{"compound": "Y5Zn3", "space_group": "P63/mcm", "method": "SevenNet-0 (machine-learned potential)", "E_form [eV/atom]": -0.26}
{"compound": "Ag5Pd5Sn2", "space_group": "Pmmm", "system": "Pmmm order with 33% unlike pairs", "method": "DFT-r2SCAN", "E_form [eV/atom]": -0.19}